* V3B2 in P4/mbm, Br substituting for B, 1 in 12: PBEsol substitution energy E_sub 4.65 eV